Formula, System, Functional, Nearest W neighbour distance from the Ru solute [Å], net Bader charge of the Ru solute [e], Voronoi volume VV of solute Ru [Å³]
Ru at the Σ9 (114)[1-10] symmetric tilt grain boundary in bcc W, "most stable site, one solute atom per 0.85 nm²", r2SCAN, 2.53, -1.03, 15.1